Simulation summary

[DFT (PBEsol)] monoclinic B₃Al₄NAs₆ (space group Cm, no. 8): a = 6.225 Å, unit-cell edge length b = 3.598 Å, lattice constant c = 21.39 Å
[DFT (PBEsol)] cubic Fe₃Ag (space group Pm3̄m, no. 221): a = 3.694 Å